A sheet of Mg2BrI3 (Pm) (3 layers) was studied in HSEsol, where its CBM depth below vacuum equals 2.51 eV.

Within r2SCAN, the (110) surface of RhFe₄Ti₅ (P4/mmm) (film 6.2 angstroms in thickness) (remark: doubtful) is found to have an average DOS within approximately ±0.2 eV of the Fermi level of 0.917 states/eV per atom, a spin polarization near the Fermi level of -37.16 % and a largest atomic spin magnetic moment of 2.534 μB.

The (100) surface of Fe₂Na₂OSe₂ (I4/mmm) (film 6.0 angstroms in thickness) was studied in r2SCAN, where its magnetic moment per atom equals 1.14 μ_B/atom.

A vanadium-on-germanium substitution in quartz-type germanium dioxide (on 1 of 9 sublattice sites) was studied in PBEsol, where its ΔE_sub equals -1.42 eV.

The (11-20) surface of ZnCs₄As₂ (R-3m) (film 9.2 angstroms in thickness) was studied in HISS+SOC, where its calculated E_g^dir equals 0.946 eV.

The (100) surface of GaAgRbF₆ (C2) (film 11.5 angstroms in thickness) was studied in PBEsol, where its CBM depth below vacuum equals 7.11 eV.

Within PBEsol, the (10-10) surface of Co₃Fe (P-3m1) (film 4.2 angstroms in thickness) is found to have an electron work function of 4.76 eV.

Within PBEsol, the (10-11) surface of Zn₇Ta₆ (R-3m) (film 8.5 angstroms in thickness) is found to have an average DOS within approximately ±0.2 eV of the Fermi level of 0.916 states/eV per atom.

Within HSE06, a neutral potassium vacancy defect (site 1 of 2) in SnCaK₂O₄ (P2/m) (32-atom supercell) is found to have a calculated largest energy gap near the Fermi level of 3.365 eV, a calculated energy separation between the highest filled and lowest empty states of 0.000 eV, a total spin magnetic moment of the cell of 1 μB and a largest atomic spin magnetic moment of 0.119 μB.

Within SOGGA, CoNi2Pt2 (C2) is found to have a magnetic moment per atom of 0.77 μ_B/atom.

Within HISS, Ga₄InNAs₄ (R3m) is found to have a calculated E_g^dir of 0.210 eV.

Within HSE06, the (100) surface of Pd₂La₂Ca (P4/mbm) (film 11.9 angstroms in thickness) is found to have an electron work function of 2.69 eV.

Within PBEsol+DMFT, Re substituting for Al in MnAl (Pm-3m) (1 in 16) is found to have a largest persistent d-electron local moment in the paramagnet of 2.631 μB and a highest instantaneous on-site magnetic moment of the d electrons of 3.009 μB.

The (001) surface of La3Ni2Si3 (Cmcm) (7.6 Å film) was studied in HSE06, where its calculated band-gap energy equals 0.00 eV.

ε-Fe2N-type ditungsten carbide was studied in r2SCAN+SOC, where its average DOS within approximately ±0.2 eV of the Fermi level equals 0.534 states/eV per atom.

An arsenic-on-silicon substitution in Rh₄BaSi₄ (I4/m) (on 1 of 12 sublattice sites) was studied in r2SCAN+SOC, where its average DOS within approximately ±0.4 eV of the Fermi level equals 0.309 states/eV per atom.

The (10-10) surface of NiPo (nickel polonide) (P6₃/mmc) (film 7.2 angstroms in thickness) was studied in LDA, where its γ_surf equals 0.82 J/m².

Within r2SCAN+D4, a neutral indium vacancy defect (6-fold site) in Ba₂In₂O₅ (barium indate) (Pmm2) (36-atom supercell) is found to have a total spin magnetic moment of the cell of 3 μB and a largest atomic spin magnetic moment of 0.600 μB.

Within MACE-MPA-0 (machine-learned potential), Zn₂Rh₂Sr (I4/mmm) is found to have a formation energy from the elements of -0.33 eV atom⁻¹.

BiNiIn (F-43m) was studied in LDA, where its bulk modulus B_0 equals 96 GPa.

Within HSE06, Mn substituting for Zn (site 2 of 2) in MgZn2O3 (P-3m1) (1 in 16) is found to have a calculated energy separation between the highest filled and lowest empty states of 2.001 eV, a total spin magnetic moment of the cell of 5 μB and a largest atomic spin magnetic moment of 4.411 μB.

Al₂K₂SeS₃ (P1) was studied in LDA (remark: doubtful: it includes the strain energy of another functional's geometry), where its energy relative to the composition-weighted average of KAlS₂ and KAlSe₂ in their C2/c forms equals 1.896 meV per atom.

Within r2SCAN+SOC, an antimony-on-tin substitution in Sn₂TaHfS₈ (C2/m) (on 1 of 4 sublattice sites) is found to have an average DOS within approximately ±0.4 eV of the Fermi level of 0.298 states/eV per atom.

ZnMg₃C₄N₈ (R-3m) was studied in PET-OMat-S (machine-learned potential), where its bulk modulus B_0 equals 92 GPa.